{"compound": "bare W(110)", "system": "reaction Hf(NMe2)4 → C8H23HfN4* + H* (by C-H scission; Hf(NMe2)4 = tetrakis(dimethylamido)hafnium) at a full inhibitor layer of 1-hexyne (bound by BuCCH → C6H9* + ½ H2; 5.4 per nm²), less one molecule per cell,, 1.48 nm² cell", "method": "r2SCAN+rVV10", "reacting C···H separation at the transition state [Å]": 1.75, "reacting H···W separation at the transition state [Å]": 2.01, "reacting C···W separation at the transition state [Å]": 3.30}
{"compound": "bare Ru(0001) slab", "system": "reaction Hf(NMe2)4 → C8H23HfN4* + H* (by C-H scission; Hf(NMe2)4 = tetrakis(dimethylamido)hafnium) at a full inhibitor layer of (dimethylamino)trimethylsilane (bound by SiMe3(NMe2) → SiC5H14N* + ½ H2; 1.9 per nm²), less one molecule per cell,, 1.57 nm² cell", "method": "r2SCAN+rVV10", "remark": "an unconfirmed saddle; the inhibitors move aside, over an unknown barrier", "reacting C···H separation at the transition state [Å]": 1.52, "reacting H···Ru separation at the transition state [Å]": 1.68, "reacting C···Ru separation at the transition state [Å]": 2.28}